{"compound": "ZnAl2S4", "space_group": "I-4", "method": "r2SCANh", "magnetic moment [μB per atom]": 0.0}
{"compound": "Zr3Se2S4", "space_group": "P3m1, no. 156", "method": "r2SCAN+rVV10", "computed VBM–CBM gap [eV]": 0.9}